Computed values

tetragonal Ag2GaAlTe4 in #82 / r2SCAN / density 5.56 g/cm³ / energy above competing phases 1 meV/atom / cohesive energy 3.04 eV/atom
Y2AsTe in R-3m / r2SCAN / density 5.85 g/cm³ / energy above competing phases 13 meV/atom / cohesive energy 5.10 eV/atom / states at Fermi level 0.38 per eV per atom